DFT results

## HoCoGe2 in Cmcm
DFT-r2SCAN results
(ρλ)_max (worst transport axis): 40.2 ×10⁻¹⁶ Ω m²

## TiPtAl in P-62m
DFT-r2SCAN results
(ρλ)_max (worst transport axis): 334 ×10⁻¹⁶ Ω m²

## rhombohedral ZnCr3(SO4)6 in R3
r2SCAN+U results
(ρλ)_max (worst transport axis): 521 ×10⁻¹⁶ Ω m²
current spin polarisation P: 100 %

## tetragonal GdPd2Ge2 in I4/mmm
DFT-r2SCAN results
(ρλ)_max (worst transport axis): 17.5 ×10⁻¹⁶ Ω m²

## PdAuGe2 in P-3m1
DFT-r2SCAN results
(ρλ)_max (worst transport axis): 13.6 ×10⁻¹⁶ Ω m²

## Co2Ge3 in C2/c
DFT-r2SCAN results
(ρλ)_max (worst transport axis): 54.1 ×10⁻¹⁶ Ω m²
current spin polarisation P: -9 %

## tetragonal Ba2ScMg3Sn4 in P-4m2
DFT-r2SCAN results
(ρλ)_max (worst transport axis): 103 ×10⁻¹⁶ Ω m²

## orthorhombic Sc3ZnAl3 in Imm2
DFT-r2SCAN results
(ρλ)_max (worst transport axis): 27.2 ×10⁻¹⁶ Ω m²
current spin polarisation P: 10 %

## tetragonal YRe4Si2 in P42/mnm
DFT-r2SCAN results
(ρλ)_max (worst transport axis): 21.2 ×10⁻¹⁶ Ω m²

## tetragonal V3WFe2 in P4/mmm
DFT-r2SCAN results
(ρλ)_max (worst transport axis): 8.89 ×10⁻¹⁶ Ω m²
current spin polarisation P: -9 %

## hexagonal La3NiIn5 in P-62m
DFT-r2SCAN results
(ρλ)_max (worst transport axis): 38.5 ×10⁻¹⁶ Ω m²

## orthorhombic Y3BBi in Cmmm
r2SCAN+rVV10 results
(ρλ)_max (worst transport axis): 41.7 ×10⁻¹⁶ Ω m²
current spin polarisation P: 14 %

## hexagonal ZrPdAg in P63/mmc
DFT-r2SCAN results
(ρλ)_max (worst transport axis): 17.4 ×10⁻¹⁶ Ω m²

## tetragonal LaFePdSi2 in I-4m2
DFT-r2SCAN results
(ρλ)_max (worst transport axis): 33.2 ×10⁻¹⁶ Ω m²

## hexagonal GdCo4B in P6/mmm
DFT-r2SCAN results
(ρλ)_max (worst transport axis): 19.9 ×10⁻¹⁶ Ω m²
current spin polarisation P: -38 %

## hexagonal Mn2InC in P63/mmc
DFT-r2SCAN results
(ρλ)_max (worst transport axis): 46.8 ×10⁻¹⁶ Ω m²